Computed values

1. orthorhombic Hg2SnSe2Te (No. 44): PET-MAD-S 1.6 (machine-learned potential) lowest zone-center optical phonon frequency (negative if imaginary) 23.53 1/cm
2. monoclinic ScCu2InO4 (No. 12), +1% biaxial strain in the (010) plane: r2SCAN meta-GGA (remark: doubtful) hole effective mass mh* harmonically averaged over directions 3.806 m0
3. tetragonal Zn4SnSiO8 (No. 82): r2SCAN meta-GGA atomic volume 12.4 A^3/atom
4. L12 ScIn3, -1.5% biaxial strain in the (111) plane: DFT (PBEsol) density of states within about 0.2 eV of the Fermi energy 0.501 states/eV per atom, strain-induced change in total energy 4.097 meV per atom, direction-averaged in-plane stress σip (positive for tension) -1.911 GPa
5. Cd3SeTe2 (P3m1): DFT (PBE) lattice parameter a 4.583 Å, c-axis length 11.22 Å, density 5.464 g cm⁻³, ⟨dNN⟩ 2.772 Å
6. triclinic InAl2GaAs3Sb (No. 1), P1 order with 58% unlike pairs: r2SCAN+D3(BJ) (remark: doubtful: it includes the strain energy of another functional's geometry) relative energy taking the Cm atomic ordering with 54% unlike-species pairs as zero 0.605 meV per atom
7. orthorhombic Nb3W3Zn4 (No. 38): PET-OMat-S (machine-learned potential) atomic volume 15.9 A^3/atom
8. Ge3Si7 (R3m), at 1.5 GPa: DFT (PBE) atomic volume 21.1 A^3/atom
9. monoclinic Cd5HgSe6 (No. 8), +1.2% uniaxial strain along [100]: Stillinger-Weber (force field) strain-induced change in total energy 0.916 meV per atom, applied uniaxial stress (σ > 0 for tension) 0.884 GPa
10. Fe2CoNi (P4/mmm), +1% biaxial strain in the (001) plane: DFT (PBE) total magnetic moment per atom 2.01 μ_B/atom
11. monoclinic ScYN2 (No. 12): TPSS (remark: doubtful: it includes the strain energy of another functional's geometry) E_f -1.86 eV/atom
12. rhombohedral Na3CuI4 (No. 166): DFT (PBE) calculated bandgap energy 1.76 eV
13. monoclinic SnGeSi4N8 (No. 6): SevenNet-l3i5+D3(BJ) (machine-learned potential) lowest zone-center optical phonon frequency (negative if imaginary) 82.84 1/cm
14. cubic ZrOSe (No. 216): DFT (PBEsol) lowest zone-center optical phonon frequency (negative if imaginary) -115.9 1/cm
15. MnCoAs (P4/nmm): DFT (PBEsol) lattice parameter a 3.584 Å, c-axis length 5.899 Å, density 8.277 g cm⁻³, ⟨dNN⟩ 2.364 Å, shortest Co–neighbor distance in the first coordination shell 2.340 Å, d_max from Co to its first coordination shell 2.671 Å
16. trigonal CaMg2As2 (No. 164): DFT (PBEsol) hole effective mass mh* harmonically averaged over directions 0.230 m0, G_VRH 38.02 GPa, polycrystalline Young's modulus (Hill) 92.18 GPa, c11 107.6 GPa, c12 35.72 GPa